Simulation summary

Task: estimate the hybrid DFT (HSE06) result for a Re atom occupying a Si lattice site in quartz (silicon dioxide) (space group #154) (charge -1, spin 2, about C2 symmetry, nucleus: O with 2 Si at 1.59 to 1.62 Å, 3.55 Å from the atom with the most spin, mean of 2 alike) (remark: the ground state is unsure).
Answer: principal component of A(¹⁷O) with the smallest absolute value -0.43 MHz, oxygen-17 hyperfine interaction tensor eigenvalue with the middle absolute value -0.51 MHz, ¹⁷O principal hyperfine coupling constant (largest in magnitude) -1.18 MHz and core correction A1c to the ¹⁷O Fermi-contact hyperfine coupling 0.06 MHz

Task: estimate the hybrid DFT (HSE06) result for an As atom occupying an Al lattice site in α-aluminum oxide (charge -1, spin 1/2, about C3 symmetry, nucleus: O with 3 Al at 1.79 to 1.89 Å, 2.59 Å from the atom with the most spin, mean of 3 alike).
Answer: principal component of A(¹⁷O) with the smallest absolute value -23.0 MHz, oxygen-17 hyperfine interaction tensor eigenvalue with the middle absolute value -23.1 MHz, ¹⁷O principal hyperfine coupling constant (largest in magnitude) -40.7 MHz and core correction A1c to the ¹⁷O Fermi-contact hyperfine coupling 4.29 MHz

Task: estimate the hybrid DFT (HSE06) result for an O monovacancy adjacent to an In atom occupying a Hf lattice site in monoclinic hafnia (charge +2, spin 1/2, on the O site with 3 Hf at a mean 2.08 Å, about C1 symmetry, nucleus: O with 2 Hf at 2.19 to 2.27 Å, 1 In at 2.20 Å and 1 O at 2.50 Å, with the most spin).
Answer: principal component of A(¹⁷O) with the smallest absolute value 66.8 MHz, oxygen-17 hyperfine interaction tensor eigenvalue with the middle absolute value 68.6 MHz, ¹⁷O principal hyperfine coupling constant (largest in magnitude) -285 MHz and core correction A1c to the ¹⁷O Fermi-contact hyperfine coupling 101 MHz